Calculated properties

NpRb2I6 (space group R-3, #148)
functional: r2SCAN+rVV10
net spin moment: 0.00 μB per atom

CdZn3Se4 (space group P-43m), Se vacancy, in the growth that favours it most
functional: r2SCAN with HSE06 band edges
defect formation energy of the +2 charge state for EF at the valence band edge: -0.52 eV
defect formation energy of the +1 charge state for EF at the valence band edge: 1.03 eV
defect formation energy of the 0 charge state for EF at the valence band edge: 1.91 eV
defect formation energy of the -1 charge state for EF at the valence band edge: 4.27 eV
defect formation energy of the -2 charge state for EF at the valence band edge: 6.38 eV

Ca5Pd2In (space group I4/mcm), (101) surface, ending in half a plane of Ca over Ca and Pd
functional: DFT (r2SCAN)
WF: 2.66 eV

NaLuS2 (space group R-3m), Lu on Na's site, in the growth that favours it most
functional: r2SCAN with HSE06 band edges
remark: further charges may be stable
formation energy with the Fermi level at midgap: -2.02 eV

Y2AgCuO4 (space group P-6m2), (0001) surface, ending in half a plane of Ag over O, from the bulk band edges
functional: hybrid DFT (HSE06)
conduction band minimum below the vacuum level: 0.79 eV

monoclinic zirconium(IV) oxide, C substitutional on O adjacent to an interstitial F atom
functional: hybrid DFT (HSE06)
remark: C_O–F_i can rearrange into a lower defect; shallow levels aren't counted
minimum stable charge: -3 e

4H-carborundum, S substitutional on C adjacent to an interstitial N atom
functional: hybrid DFT (HSE06)
remark: N_i can rearrange into a lower defect
binding energy of the complex (S_C (q = +2) + N_i (q = -1) -> (S_C–N_i) (q = +1), positive = bound): 1.16 eV
binding energy of the complex (S_C (q = 0) + N_i (q = -1) -> (S_C–N_i) (q = -1), positive = bound): 0.80 eV

Tl5Se2I(112) slab (space group I4/mcm, #140), outermost layer half a layer of Tl, subsurface Tl, from the bulk band edges
functional: r2SCAN+rVV10
VBM depth below vacuum: 4.02 eV

Ga2In2IrCa(100) slab (space group Pmma, #51), outermost layer half a layer of Ga, subsurface In
functional: DFT (r2SCAN)
WF: 4.04 eV

AgRbSe4 (space group P2_12_12_1, #19), O substitutional on Se, 4a (0.19, 0.86, 0.1), allowed μi giving the lowest defect ΔHf
functional: r2SCAN+rVV10 with HSE06 band edges
remark: further charges may be stable
formation energy with the Fermi level at midgap: 1.20 eV

In3AgRh2Y3(10-10) slab (space group P-62m, #189), outermost layer half a layer of YAgIn, subsurface In
functional: DFT (r2SCAN)
Y surface-atom displacement along the outward normal, referenced to the slab center: -0.39 Å
Ag surface-atom displacement along the outward normal, referenced to the slab center: -0.01 Å
In surface-atom displacement along the outward normal, referenced to the slab center: 0.05 Å

silicon oxide phosphate (Si5O(PO4)6) (space group R-3, #148), O-site vacancy, crystallographic site 18f, atomic coordinates (0.06, 0.21, 0.96)
functional: r2SCAN with HSE06 band edges
remark: further charges may be stable
E_ZPL (electron capture, initial charge +2): 5.06 eV
lattice relaxation energy for electron capture by the +2 charge state: 4.27 eV
⟨ħω⟩ (e⁻ capture, initial q = +2): 19 meV
lower-bound Huang-Rhys factor for capture of an electron by the defect with charge +2: 225.2
classical barrier for electron capture by multiphonon emission at a center of charge +2: 0.04 eV